DFT results

HSE06 hybrid DFT gives WSTe in P-3m1 (on the lattice of HfSTe) a density of states N(E) averaged over approximately E_F ± 0.2 eV of 0.404 states/eV per atom.
DFT-LDA gives Ga in Cmcm a density of states N(E) averaged over approximately E_F ± 0.2 eV of 0.346 states/eV per atom and a mean Fermi velocity ⟨v_F⟩ of 14.10 10⁵ m/s.